Ge3Si (space group P3m1), +1.5% biaxial strain in the (0001) plane by LDA => E_strained − E_unstrained 5.759 meV/atom, avg. in-plane stress (+ = tension) 2.800 GPa